First-principles data

- Ti2ZrPb3O9 (space group Cm), N_O (site 3 of 6), 1 out of 18: RPBE (remark: doubtful: it includes the strain energy of another functional's geometry) ΔE_sub 4.9 eV
- SnCdPSb (space group R3m), Si_P, 1 out of 7: PBEsol (remark: doubtful) ΔE_sub 1.3 eV
- MoTaS4 (space group P-6m2), substitutional vanadium on the Mo site, (0001)-oriented, in-plane biaxial strain of -1.2%, 1 of 4 sites doped: PBE+D3(BJ) ΔE_sub 0.2 eV
- orthorhombic platinum silicide, Pd_Pt, 1 out of 16: PBEsol ΔE_sub 0.2 eV